{"compound": "theta-aluminum oxide", "system": "vacancy on the Al sublattice paired with substitutional Hf on the Al site, charge 0, spin 1, on the Al site with 4 O at a mean 1.77 Å and the Al site with 4 O at a mean 1.77 Å, about Cs symmetry, nucleus: Al with 6 O at 1.86 to 2.02 Å, 1.89 Å from the atom with the most spin, mean of 2 alike", "method": "r2SCAN on HSE06 geometries", "remark": "the ground state is unsure; the isotropic part lacks core polarization", "isotropic component of the aluminum-27 hyperfine interaction [MHz]": -11.0, "²⁷Al anisotropic hyperfine constant b (A∥ = a + 2b) [MHz]": 0.47}
{"compound": "amorphous phase of In-Ga-Zn-O with 1:4:1 cation stoichiometry", "system": "Ga atom (bonded to 5 O; 3.52 Å from the defect) at interstitial H (charge +1; as a hydroxyl; nearest metals Ga at 2.2 Å, Zn at 2.4 Å, Ga at 2.7 Å, In at 2.8 Å and In at 2.9 Å)", "method": "DFT-r2SCAN", "remark": "such values missed their lab check; a learned potential made the glass", "⁷¹Ga NMR quadrupolar coupling parameter C_Q [MHz]": -11.3, "asymmetry parameter of the nuclear quadrupole interaction": 0.25}
{"compound": "N transport along the (10-11)/[1-210] symmetric tilt grain boundary in hexagonal close-packed Ti", "method": "DFT-PBEsol", "remark": "the same calculation in r2SCAN missed its lab check", "segregation energy referenced to the solute's lowest-energy site in bulk Ti (negative values favor segregation) [eV]": -0.04}
{"compound": "wurtzite Al0.75Sc0.25N co-doped with 2.08% C and 2.08% O on the anion sublattice", "system": "zero stress, single Al36Sc12CN46O SQS, lowest-energy unconstrained switching path found, 48 f.u. reversed", "method": "r2SCAN+rVV10", "transition-state cell volume normalised by the number of cation sites [Å3]": 22.68, "transition-state c/a ratio": 1.528, "theoretical band-gap energy (at the transition state) [eV]": 2.94}
{"compound": "monoclinic hafnia", "space_group": "P2_1/c", "system": "O self-interstitial paired with substitutional Sn on the Hf site, charge +1, spin 1/2, about C1 symmetry, nucleus: Hf with 8 O at 2.09 to 2.27 Å, 2.16 Å from the atom with the most spin", "method": "DD-PBE0 on HSE06 geometries", "spin-up minus spin-down electron count in the atom's Voronoi cell [electrons]": -0.013}
{"compound": "bixbyite In2O3", "space_group": "Ia-3", "system": "Ir on In's site, charge +3, spin 3/2, on the In site with 6 O at a mean 2.18 Å, about S6 symmetry, nucleus: O with 4 In at 2.09 to 2.29 Å, 4.02 Å from the atom with the most spin, mean of 6 alike", "method": "PBEsol on HSE06 geometries", "¹⁷O isotropic hyperfine coupling constant [MHz]": -2.75, "electron–nuclear dipolar coupling constant T for ¹⁷O (A∥ = A_iso + 2T) [MHz]": -1.44, "¹⁷O CQ [MHz]": -1.78, "spin-up minus spin-down electron count in the atom's Voronoi cell [electrons]": 0.052}
{"compound": "cubic vanadium mononitride", "space_group": "Fm-3m", "system": "tensile axis ∥ [110], all other σij = 0", "method": "DFT-r2SCAN", "remark": "in r2SCAN the structure is unstable, or nearly so, even before it's strained", "stored elastic energy at 30% elongation [meV/atom]": 464.1, "stored elastic energy at 32.5% elongation [meV/atom]": 528.9, "stored elastic energy at 35% elongation [meV/atom]": 594.9, "stored elastic energy at 37.5% elongation [meV/atom]": 661.3, "stored elastic energy at 40% elongation [meV/atom]": 728.0, "stored elastic energy at 42.5% elongation [meV/atom]": 794.6}
{"compound": "thermal ALD of ZrAl3 on Al-terminated D023-ZrAl3(110) from Zr(N(CH3)2)3Cp, then Al(CH3CH(CH2)CH3)3", "system": "doses: 10 Pa for 2 s then 100 Pa for 10 s, with 5 s purges", "method": "a mean-field microkinetic model on r2SCAN+rVV10//rev-vdW-DF2 (worse than guessing on published processes)", "remark": "this model missed its lab check; the model has no sink for the precursor's carbon, so any that stays limits growth; no growth of ZrAl3, with solid AlN favoured; that may be false, as this functional puts deposition too far uphill; the co-reactant alone keeps depositing its own metal", "net Al atom uptake per ALD cycle at 100 °C [atoms/nm²]": 0.00, "net Zr atom uptake per ALD cycle at 100 °C [atoms/nm²]": 0.00}
{"compound": "amorphous phase of In-Ga-Zn-O with 3:1:2 cation stoichiometry", "system": "Zn atom (bonded to 4 O; 2.99 Å from the defect) at an O vacancy holding one H (charge +1; as H on metal; the missing O was bonded to 3 In and 1 Ga; nearest metals Ga at 1.9 Å, In at 2.2 Å, In at 2.3 Å, In at 2.7 Å and Zn at 3.0 Å)", "method": "LAK on r2SCAN geometries", "remark": "such values missed their lab check; a learned potential made the glass", "electric quadrupole interaction constant C_Q(⁶⁷Zn) [MHz]": 30.8}
{"compound": "(001) surface of SnF4", "system": "reaction Sn(OH)3* + F* → Sn vacancy + SnF(OH)3(g) at a top Sn atom (originally bonded to 6 F), in-plane supercell area: 1.65 nm2", "method": "rev-vdW-DF2//r2SCAN+rVV10", "remark": "not checked against measurements", "E_des(etch product) [eV]": 4.30}
{"compound": "Hf2Si2O5N2 in non-crystalline form", "system": "reaction Hf-O + HBr → Hf-Br + H-O of one molecule with one Hf-O bond, at one 2.05 Å bond picked for a low transition state, with the attacked Hf bonded to 4 O and 1 N, and the leaving O to 1 Si and 1 Hf at an angle of 139° to the bond", "method": "PBE0-D3(BJ) on r2SCAN+rVV10 geometries", "remark": "a learned potential made the glass", "theoretical electronic gap of the cell at k = 0 before the gas molecule enters [eV]": 4.85}
{"compound": "HfN", "space_group": "Fm-3m", "system": "randomly placed F atoms on N sites, 2.9 per 100 lattice sites, or 6% of the N sites, atoms at rest, averaged over directions", "method": "r2SCAN + Kubo-Greenwood on PBEsol geometries", "ρ0 [micro-ohm cm]": 29.1, "residual resistivity per unit defect concentration [μΩ cm per % of sites]": 10}
{"compound": "amorphous phase of In-Ga-Zn-O with 3:1:1 cation stoichiometry", "system": "Zn atom (neighbours O at 1.94, 1.99 and 2.00 Å; H at 1.74 Å; nearest metal In at 2.85 Å; 1.74 Å from the defect) at an O vacancy holding one H (charge 0; as H on metal; the missing O was bonded to 2 In and 1 Zn; nearest metals In at 1.9 Å, Zn at 2.0 Å, In at 2.5 Å, Ga at 3.3 Å and In at 3.5 Å)", "method": "DFT-r2SCAN", "remark": "a learned potential made the glass; it may ionize in a larger cell; this form is never the stable one in HSE06", "local s spin magnetization inside the PAW sphere [electrons]": -0.001, "p spin population ρp inside the atom's PAW sphere [electrons]": 0.007, "d component of the site-projected spin magnetisation (PAW sphere) [electrons]": 0.014}
{"compound": "the aqueous cleavage of the Si-Si bond of Si(OH)-Si at a corner of a ten-atom cage cut from silicon and capped with H, as on a (111) face (a cluster model of silicon) by HF2⁻ with NH4⁺", "system": "3 further explicit waters, etchant at 1 mol/L, its parts already together, associative path", "method": "r2SCAN-D4/SMD//B3LYP-D4", "remark": "this method missed its lab check", "Gibbs free energy barrier at 25 °C (largest rise from the reactants or any preceding minimum) [kJ/mol]": 72.3, "lg(k/s⁻¹) per bond from Eyring theory at 25 °C and c(preassociated etchant) = 1 mol/L": 0.1}
{"compound": "CoSi2", "space_group": "Fm-3m", "system": "added Ge atom, having taken the site of one Co, which it pushed off", "method": "DFT-r2SCAN", "remark": "probably only metastable against splitting into two defects", "defect relaxation volume (192-site supercell) [Å3]": 15.1, "shortest defect–Co distance [Å]": 2.39, "Bader net charge of the germanium atom forming the defect [e]": -0.69}
{"compound": "aqueous-phase scission of the scandium–oxygen bond in ScCl2(H2O)-OSc(OH)2(H2O) (a molecular model for Sc2O3) by H2O2 (whose oxygen–oxygen bond stays intact)", "system": "3 additional explicit water molecules, 1 M etchant, pathway in which the metal first binds the incoming group", "method": "ωB97M-V/C-PCM//B3LYP-D4", "remark": "this method missed its lab check; the metal has fewer neighbors than in many solids, so may react far more easily than its film; the metal may hold too few waters; ωB97M-V's barriers on metals are below measured ones; forms with a further bridge, which can be much lower, were left out", "Gibbs free energy barrier at 25 °C (largest rise from the reactants or any preceding minimum) [kJ/mol]": 53.4, "log10 k (Eyring, per bond, k in s⁻¹, 25 °C, 1 M etchant)": 3.4}
{"compound": "the aqueous cleavage of the Si-O bond of Si(OH)3-OSi(CH3)3 (a cluster model of a silylated oxide or low-k film) by F⁻", "system": "3 further explicit waters, etchant at 1 mol/L, associative path", "method": "LC-ωPBE-D3(BJ)/SMD//B3LYP-D4", "remark": "this method missed its lab check; the change with temperature is unreliable", "log10 k (Eyring, per bond, k in s⁻¹, 80 °C, 1 M etchant)": -1.8}
{"compound": "non-crystalline In-Zn oxide of metal composition In:Zn = 1:3", "system": "Zn atom (with a share of the trapped electrons; neighbours O at 1.98, 2.06 and 2.07 Å; nearest metal Zn at 2.45 Å; 1.9 Å from the defect) at an O vacancy (charge 0; the missing O was bonded to 1 In and 3 Zn; nearest metals Zn at 1.8 Å, Zn at 1.9 Å, In at 2.2 Å, Zn at 2.8 Å and Zn at 3.4 Å)", "method": "HSE06 ΔSCF on r2SCAN geometries", "remark": "not checked against measurements; a learned potential made the glass", "Zn 2p chemical shift in binding energy, referenced to the average of all Zn sites in the defect-free film [eV]": 0.20}
{"compound": "non-crystalline In-Zn oxide of metal composition In:Zn = 2:1", "system": "In atom (bonded to 6 O; 3.16 Å from the defect) at interstitial H (charge -1; as H on metal; nearest metals In at 1.8 Å, In at 1.9 Å, Zn at 2.6 Å, In at 3.2 Å and Zn at 3.5 Å)", "method": "DFT-r2SCAN", "remark": "such values missed their lab check, which had only other elements; a learned potential made the glass; usually not the lowest form at this charge", "C_Q (e²qQ/h) of ¹¹⁵In [MHz]": 210, "asymmetry parameter of the nuclear quadrupole interaction": 0.80}
{"compound": "α-quartz germania", "system": "substitutional N on the O site paired with substitutional N on the O site, charge +1, spin 1/2, about C1 symmetry, nucleus: O with 2 Ge at 1.73 to 1.74 Å, 3.84 Å from the atom with the most spin", "method": "DFT-HSE06", "principal component of A(¹⁷O) with the smallest absolute value [MHz]": 0.51, "¹⁷O principal hyperfine coupling constant (middle by magnitude) [MHz]": 0.52, "oxygen-17 hyperfine interaction tensor eigenvalue farthest from zero [MHz]": -8.08, "A_iso^core(¹⁷O) [MHz]": 2.26}
{"compound": "H interstitial near the GeO2–Ge(110) interface", "system": "amorphous GeO2 layer, 5.6 Å away from interface 2, bonded to 1 oxygen atom(s) when the charge is +1 and 1 when it is -1", "method": "TASK", "remark": "one site in one model; its rebonding leaves an atom further out short of a bond; the H stays a proton, with its electrons on the stack's own atoms; the same calculation in HSE06 missed its lab check", "ε(+1/-1) − E_VBM, Ge [eV]": 0.50}
{"compound": "non-crystalline Ga-Zn oxide of metal composition Ga:Zn = 1:1", "system": "O atom (neighbours Ga at 1.81 Å (which has 4 O), Zn at 1.91 Å (4 O), Zn at 1.93 Å (4 O); 3.2 Å from the defect) at an O vacancy holding one H (charge +1; as H on metal; the missing O was bonded to 2 Ga and 1 Zn; nearest metals Ga at 1.8 Å, Ga at 1.9 Å, Zn at 2.6 Å, Zn at 2.9 Å and Ga at 3.3 Å)", "method": "r2SCAN ΔSCF", "remark": "not checked against measurements; a learned potential made the glass; without the cell's charged background, about 0.2 eV higher per unit of positive charge", "O 1s chemical shift in binding energy, referenced to the average of all O sites in the defect-free film [eV]": -0.34}
{"compound": "gas-phase protolysis Cu(P(CH3)3)Cp + HI → Cu(P(CH3)3)I + CpH", "method": "ωB97M-V//ωB97X-D3(BJ)", "remark": "this method missed its lab check on activation energies", "298 K activation enthalpy for the singlet channel measured from the separated-reactant asymptote [kJ/mol]": 9.7}
{"compound": "2H-aluminum nitride", "system": "substitutional Zr on the Al site paired with substitutional C on the N site, charge -1, spin 1/2, about Cs symmetry, nucleus: Zr with 4 N at 2.09 to 2.78 Å and 1 C at 2.14 Å, part of the defect and with the most spin", "method": "DD-PBE0 on HSE06 geometries", "remark": "hardly checked against measurements for such a metal; much of the isotropic part may be the PAW potential's error; the isotropic part is numerically unsure by about 3 MHz; the orbital term is left out, and may be large; the isotropic part lacks core polarization", "⁹¹Zr isotropic hyperfine coupling constant [MHz]": 64.5}
{"compound": "Pd at the Σ5 (310)/[001] symmetric tilt GB in body-centred cubic Mo", "system": "solute coverage of one atom per 0.78 nm²", "method": "DFT-PBEsol", "remark": "the same calculation in r2SCAN missed its lab check", "energy change on moving the solute from a substitutional site in bulk Mo to the most stable segregation site [eV]": -0.77}
{"compound": "the reaction Rh(EtCp)(cod)* → Rh(cod)* + (EtCp)* on Rh(211) precovered with 1.1 (EtCp) per nm²", "system": "1.78 nm² cell, cod: 1,5-cyclooctadiene", "method": "r2SCAN+rVV10//rev-vdW-DF2", "remark": "the same calculation in rev-vdW-DF2 missed its lab check on clean surfaces' barriers; an adsorbate's ring lies on the surface, and has nearly left its metal; the slab's lower magnetic state isn't used", "barrier height from the adsorbed reactant to the transition state [eV]": 0.08}
{"compound": "pristine MgO (100) facet", "system": "surface Mg atom (bonded to 5 O, and to N of the adsorbate; 0.1 Å above the adsorbate-free surface's top heavy atom; one of 3 alike) beside intact adsorbed Hf(NEtMe)4, adsorption density 0.71 nm⁻²", "method": "PBEsol ΔSCF on r2SCAN+rVV10 geometries", "remark": "its lab check passed, but had no case like this; its calibration, in a metal, may not carry over", "Mg 2p3/2 core ionization energy (relative to the vacuum level of the surface with no adsorbate, calibrated using one experimental peak) [eV]": 53.43}
{"compound": "alpha-cristobalite SiO2 (101) surface carrying 4.9 × 10¹⁴ single silanols/cm²", "system": "gain peak (mostly the O-H stretch of weakly hydrogen-bonded OH bonded to Si; the higher in wavenumber of 2 such) in the infrared difference spectrum (after less before, reacting groups only, field normal to the surface, 20 cm-1 line width) of the step Zn-O-H* + HfCl4 → Zn-O-HfCl3* + HCl (earlier: ZnMe2 binds at O-H and loses Me as CH4, then H2O replaces the grafted group's Me with OH, releasing CH4), slab model with a cell area of 1.6 nm²", "method": "r2SCAN+rVV10", "remark": "such values missed their lab check in r2SCAN+rVV10; the product may have lower forms", "harmonic frequency [1/cm]": 3797}
{"compound": "zinc blende ZnO with Li on 16.7% of the cation sites and Y on 16.7% of the cation sites", "system": "stress-free, one quasi-random Zn32Li8Y8O48 cell", "method": "HSE06 on r2SCAN+rVV10 geometries", "remark": "not checked against measurements", "valence band top measured from that of the wurtzite phase, using anion alignment [eV]": -0.11, "CBM offset from the wurtzite phase with alignment at the anions [eV]": -0.04}
{"compound": "antipolar o-ZrO2 (Pbca) with 6.25% Ga cation substitution compensated by 1.56% vacancies on the O sublattice", "system": "in-plane lattice fixed to the polar phase's (001) plane at -2% biaxial strain, most stable orientation of this phase, one Zr30Ga2O63 special quasirandom structure", "method": "r2SCAN+rVV10", "volume per cation site [Å3]": 33.47, "(σxx + σyy)/2 with z along the plane normal, tensile positive [GPa]": 0.3}
{"compound": "wurtzite BeO", "space_group": "P63mc", "system": "interstitial K, in the lowest form on its migration path", "method": "DFT-PBEsol", "remark": "not checked against measurements", "minimum eigenvalue of the elastic dipole tensor P(q = +1), electron chemical potential at the VBM (positive for a defect that expands the host) [eV]": 30.3, "P2 (principal elastic dipole components ordered P1 ≤ P2 ≤ P3, positive = expansive), q = +1, EF = E_VBM [eV]": 33.1, "elastic dipole tensor, max. principal value (q = +1, EF at VBM, > 0 for expansion) [eV]": 39.5}
{"compound": "H_i defect in amorphous In-Si-Zn oxide, cation ratio In:Si:Zn = 3:1:2", "system": "145-atom model no. 1", "method": "HSE06 (relaxed in HSE06)", "remark": "a learned potential made the glass; the activation energy is too high, to judge by measurements on In-Ga-Zn oxides", "long-range migration barrier from the lowest-energy site, charge state +1 [eV]": 1.28}